Simulation summary

## YMoN3 [P21/m]
HSE06 results
electronic permittivity: 7.08
refractive index: 2.66
birefringence: 0.418
reflectance below the gap: 0.206
electronic polarisability: 12.4 Å³ per formula unit

## zinc thioaluminate [I-42m, #121]
HSE06 results
electronic permittivity: 4.64
refractive index: 2.15
birefringence: 0.006
reflectance below the gap: 0.134
electronic polarisability: 19.0 Å³ per formula unit

## silver indium diphosphate [P21/c, #14]
r2SCAN results
electronic permittivity: 2.95
ionic permittivity: 5.94
refractive index: 1.72
birefringence: 0.022
reflectance below the gap: 0.070
electronic polarisability: 13.4 Å³ per formula unit

## AgMgScF6 [P-31c, #163]
HSE06 results
electronic permittivity: 2.16
refractive index: 1.47
birefringence: 0.025
reflectance below the gap: 0.036
electronic polarisability: 8.42 Å³ per formula unit